First-principles data

dissociation of adsorbed NH3 into adsorbed NH2 and H on Ru(10-15) | optB88-vdW//rev-vdW-DF2 (remark: not checked against measurements) | reaction energy E_rxn, non-interacting separate adsorbates -0.56 eV